Simulation summary

formula, symmetry, system, theory, result
La₄Bi₃Br, #139, -, r2SCAN+rVV10, shear modulus 28 GPa; Young's modulus 71 GPa
PrCuSb₂, #129, -, r2SCAN+rVV10, density 7.71 g/cm³; energy above competing phases -11 meV/atom; states at Fermi level 0.30 per eV per atom
Ga3AsTe2Se, Cm, Sb on Te's site, "r2SCAN+rVV10, against HSE06's band edges", "defect's acceptor level, above the valence-band top 0.40 eV; defect's deepest level, from the nearer band edge 0.40 eV"
Sr2LaPt, Pnma, interstitial H, r2SCAN meta-GGA, binding energy of one added H atom 1.05 eV; volume that one added H atom takes up 28.2 Å³; change of the cell's net moment with one H atom added -1.49 μB